We ran DFT (r2SCAN) on Cr4SnSe8 (R-3m) and found that its d(log moment)/d(log volume) is 0.23 and its modulus of hydrostatic compression is 38.9 GPa. When MgMn6As4 (P-6m2) is calculated with DFT (r2SCAN), the d(log moment)/d(log volume) is 0.70 and the modulus of hydrostatic compression is 65.6 GPa.